Simulation summary

[PET-OMAD-S (machine-learned potential)] tetragonal SrPdTe in No. 109: bulk modulus = 60 GPa
[SevenNet-0 (machine-learned potential)] Ag4Hg2Sn2Se7S in Pm: bulk modulus = 40 GPa